Calculated properties

r²SCAN+rVV10 run on C11H15BO3 (space group P-1, triclinic) finished: effective hole mass along a direction tilted 2° from the c axis = 2.0 m_0, hole effective mass mh* at 7° from the (100) normal = 4.5 m_0, hole mass 2° off the (010) normal = 13 m_0